## orthorhombic Li2La2Si3 (space group No. 63), r2SCAN-optimized geometry with lattice parameters a < c < b
PBEsol + Boltzmann transport with a constant relaxation time results
remark: the same calculation in r2SCAN missed its lab check on Hall coefficients for a constant mean free path; the mean Hall coefficient's sign depends on the scattering that is assumed; so anisotropic that a polycrystal's value can lie far from the mean
ordinary weak-field Hall coefficient at 295 K (negative if electron-like) (field along a): -30.9 ×10⁻¹⁰ m³/C
ordinary weak-field Hall coefficient at 295 K (negative if electron-like) (field along b): 28.8 ×10⁻¹⁰ m³/C
ordinary weak-field Hall coefficient at 295 K (negative if electron-like) (field along c): 25.9 ×10⁻¹⁰ m³/C
ordinary weak-field Hall coefficient at 295 K (negative if electron-like) (averaged over directions): 7.96 ×10⁻¹⁰ m³/C

## cubic LiPdAl2 (space group No. 225)
r²SCAN + Boltzmann transport with electron-phonon scattering results
remark: this method missed its lab check on Hall coefficients for a constant mean free path
ordinary weak-field Hall coefficient at 295 K (negative if electron-like): 1.82 ×10⁻¹⁰ m³/C
phonon-limited Hall mobility at 295 K: 32 cm²/(V s)

## hexagonal Zr5Al4 (space group No. 193), r2SCAN lattice parameters and atomic positions
r²SCAN with spin–orbit coupling + Boltzmann transport with a constant relaxation time results
remark: the same calculation in r2SCAN missed its lab check on Hall coefficients for a constant mean free path; so anisotropic that a polycrystal's value can lie far from the mean
ordinary weak-field Hall coefficient at 295 K (negative if electron-like) (field along a): -1.65 ×10⁻¹⁰ m³/C
ordinary weak-field Hall coefficient at 295 K (negative if electron-like) (field along c): 14.5 ×10⁻¹⁰ m³/C
ordinary weak-field Hall coefficient at 295 K (negative if electron-like) (averaged over directions): 3.74 ×10⁻¹⁰ m³/C

## orthorhombic Ta2NiSe5, r2SCAN-optimized geometry with lattice parameters a < b < c
HSE06 + Boltzmann transport with a constant relaxation time results
remark: the same calculation in r2SCAN missed its lab check on Hall coefficients for a constant mean free path; without dispersion, so weakly bound layers or chains may lie too far apart; its Fermi surface is small, so slight doping could change this greatly; the mean Hall coefficient's sign depends on the scattering that is assumed; so anisotropic that a polycrystal's value can lie far from the mean
ordinary weak-field Hall coefficient at 295 K (negative if electron-like) (field along a): -68.4 ×10⁻¹⁰ m³/C
ordinary weak-field Hall coefficient at 295 K (negative if electron-like) (field along b): 315 ×10⁻¹⁰ m³/C
ordinary weak-field Hall coefficient at 295 K (negative if electron-like) (field along c): -89.5 ×10⁻¹⁰ m³/C
ordinary weak-field Hall coefficient at 295 K (negative if electron-like) (averaged over directions): 52.5 ×10⁻¹⁰ m³/C